{"compound": "(010)-oriented Ta5W surface", "space_group": "No. 65", "system": "film 6.9 angstroms in thickness", "method": "DFT (r2SCAN)", "surface energy [J/m2]": 2.7}